When In₃O₆V(145̄0) (R3̄, no. 148) (terminated by O (out of InO₂), with O, InO (out of InO₂) and In₂O₃ beneath) is calculated with DFT (r2SCAN), the E_surf is 1.3 J m-2.